Simulation summary

Compound  Functional  Remark  Thermochemical threshold at 0 K [eV]
the gas-phase dissociative electron attachment e⁻ + Nb(NMe2)5 → Nb(NMe2)4 + NMe2⁻  B2GP-PLYP-D3(BJ)//ωB97X-D3(BJ)  not checked against measurements  1.88
electron-attachment-induced fragmentation of vapor-phase HfOBr into HfO⁻ and neutral Br  PBE0-D3(BJ)//ωB97X-D3(BJ)  not checked against measurements; includes a large, rough spin-orbit shift  3.07